{"compound": "indium gallium nitride (InGa₄N₅)", "space_group": "#82", "system": "neutral native gallium interstitial, 30-atom simulation cell", "method": "DFT (r2SCAN)", "largest shift of a host atom [Å]": 1.185}
{"compound": "BaSrSb4O12", "space_group": "P2/m", "system": "neutral O vacancy (site 3 of 4), 36-atom cell", "method": "DFT-PBE", "largest shift of a host atom [Å]": 0.219}
{"compound": "In₂NP", "space_group": "#160", "system": "neutral phosphorus on the indium site (next to 1 N), 28-atom simulation cell", "method": "DFT (r2SCAN)", "largest shift of a host atom [Å]": 0.409}
{"compound": "hexagonal GeO₂", "system": "neutral native germanium interstitial, 27-atom simulation cell", "method": "DFT-PBE", "largest shift of a host atom [Å]": 2.004}
{"compound": "AsIn₂Sb", "space_group": "#115", "system": "neutral interstitial copper, 32-atom simulation cell", "method": "DFT-PBEsol", "largest shift of a host atom [Å]": 0.108}
{"compound": "chalcopyrite CuGaSe₂", "system": "neutral native selenium interstitial, 32-atom simulation cell", "method": "DFT-PBEsol", "largest shift of a host atom [Å]": 1.188}
{"compound": "Hf2Ti2C3N", "space_group": "R-3m", "system": "neutral C interstitial, 32-atom cell", "method": "DFT-PBEsol", "largest shift of a host atom [Å]": 0.390}
{"compound": "PbSSe₂Sn₂", "space_group": "#164", "system": "neutral interstitial copper, 24-atom simulation cell", "method": "DFT-PBEsol", "largest shift of a host atom [Å]": 0.214}